Calculated properties

formula	symmetry	method	CIE L*	a* coordinate in CIELAB color space	color parameter b*	chroma in the CIE L*a*b* colour space
intermetallic Sr₂Ir₂Sn	C2/c	r²SCAN	73	0.00	0.00	0.00
intermetallic LiPuRuRh	F-43m	r²SCAN	81	-1	1	2
Sr2Au2Al	C2/m	r²SCAN	81	5	4	6
intermetallic ScIn₂Ga	P4/mmm	r²SCAN	87	0.00	6	6